{"compound": "a-SiO₂ (4.1 OH/nm²)", "system": "band of the O-H stretch of hydrogen-bonded OH bonded to Si (the higher in wavenumber of 2 such; one mode per cell) at the reacting site before the step O-H* + SiMe3(NC4H8) → O-SiMe2(NC4H8)* + CH4, 1.5 nm² cell", "method": "rev-vdW-DF2", "remark": "one small patch, and a learned potential made the glass", "average length of the stretching bonds [angstrom]": 0.985}
{"compound": "hydroxylated monoclinic HfO2(-111), with 2.3 terminal OH and 2.3 bridging OH per nm², then modified (OH replaced by F: 3.1 per nm²)", "system": "recoil ejection of Hf from the surface, kick along the outward normal to the Hf atom, which has 6 Hf-O and 1 Hf-F bonds to the surface and lies 2.01 Å below the highest atom, 1.31 nm² cell at 0 K, one trajectory after a recoil of 24.01 eV", "method": "r2SCAN molecular dynamics", "potential energy change at 10.3 fs [eV]": 1.81, "potential energy change at 20.8 fs [eV]": 4.66, "potential energy change at 32.8 fs [eV]": 7.36, "potential energy change at 46.3 fs [eV]": 10.52, "potential energy change at 64.3 fs [eV]": 13.11, "potential energy change at 86.8 fs [eV]": 14.25}